DFT results

sodium lithium arsenide (NaLi2As) (Fm-3m, No. 225) | WC | hole mass (harmonic mean over directions) 0.275 m_e
InAl2As2Sb (I-4m2, No. 119) | PBE | hole mass (harmonic mean over directions) 0.114 m_e
gallium indium nitride (Ga2InN3) (P3m1, No. 156) | LDA | hole mass (harmonic mean over directions) 0.276 m_e
Li4H3Cl (Pm-3m, No. 221) | PBEsol (remark: doubtful) | hole mass (harmonic mean over directions) 1.364 m_e
LiBaBi (P63/mmc) | LDA | hole mass (harmonic mean over directions) 0.105 m_e | shear modulus (Hill average) 24.82 GPa | Young's modulus (Hill average) 59.50 GPa | elastic constant C11 72.08 GPa | elastic constant C12 13.77 GPa
indium aluminum phosphide (InAlP2) (P3m1, No. 156), under biaxial strain of -0.8% in the (0001) plane | PBE+SOC | hole mass (harmonic mean over directions) 0.341 m_e
ScAlN2 (R-3m), +1.6% biaxial strain in the (0001) plane | WC | hole mass (harmonic mean over directions) 0.483 m_e
Zn2STe (R3m) | LDA | hole mass (harmonic mean over directions) 0.190 m_e
rock-salt SrO (Fm-3m), +0.5% biaxial strain in the (111) plane | PBEsol | hole mass (harmonic mean over directions) 0.803 m_e | energy relative to the unstrained cell 0.420 meV/atom | mean in-plane stress, positive in tension 0.919 GPa
double perovskite Cs2NaYBr6 | PBEsol (remark: doubtful) | hole mass (harmonic mean over directions) 1.311 m_e
w-boron nitride (P6_3mc, No. 186) | LDA | hole mass (harmonic mean over directions) 0.702 m_e
lithium zinc phosphide (F-43m, No. 216), pressure: 8 GPa | LDA (VWN) | hole mass (harmonic mean over directions) 0.223 m_e
gallium aluminum nitride (GaAl2N3) (I4/mmm, No. 139), under biaxial strain of -1.5% in the (100) plane | PBEsol | hole mass (harmonic mean over directions) 0.715 m_e | shear modulus (Hill average) 212.1 GPa | Young's modulus (Hill average) 508.3 GPa | energy relative to the unstrained cell 8.303 meV/atom | mean in-plane stress, positive in tension -9.963 GPa
rock salt barium selenide (Fm-3m, No. 225) | PBE | hole mass (harmonic mean over directions) 0.497 m_e
zinc sulfide (F-43m, No. 216), keeping the ZnSe lattice | PBE | hole mass (harmonic mean over directions) 0.326 m_e [experiment: unstrained ZnS (zincblende, F-43m): hole mass 0.59 m_e (300 K)]
aluminum arsenide | PBEsol | hole mass (harmonic mean over directions) 0.232 m_e | shear modulus (Hill average) 39.70 GPa | Young's modulus (Hill average) 100.6 GPa | elastic constant C11 107.7 GPa | elastic constant C12 54.16 GPa [experiment: shear modulus 42.4 GPa, Young's modulus 116 GPa, C11 120.5 GPa (cubic, 298 K), C12 57.5 GPa (zincblende)]
indium aluminum nitride (InAl2N3) (I-4m2, No. 119), under biaxial strain of -3% in the (001) plane | PBEsol (remark: doubtful) | hole mass (harmonic mean over directions) 0.505 m_e
strontium calcium magnesium antimonide (SrCaMg4Sb4) (C2/m, No. 12) | LDA | hole mass (harmonic mean over directions) 0.215 m_e | energy of mixing from CaMg2Sb2 and SrMg2Sb2 in the P-3m1 structure 4.273 meV/atom
dolomite CaMgC2O6 (R-3, No. 148) | PBE (remark: doubtful) | hole mass (harmonic mean over directions) 4.183 m_e
B3N2As (I-4m2, No. 119) | LDA | hole mass (harmonic mean over directions) 0.409 m_e
indium gallium nitride (InGa3N4) (I-42m, No. 121) | PBEsol | hole mass (harmonic mean over directions) 0.264 m_e
scandium aluminum nitride (ScAl2N3) (I-4m2, No. 119) | LDA (remark: doubtful) | hole mass (harmonic mean over directions) 1.742 m_e
scandium gallium nitride (ScGaN2) (R-3m, No. 166) | PW91 | hole mass (harmonic mean over directions) 0.631 m_e
yttrium gallium nitride (YGaN2) (P3m1, No. 156), under biaxial strain of -3% in the (0001) plane | GLLB-SC | hole mass (harmonic mean over directions) 2.123 m_e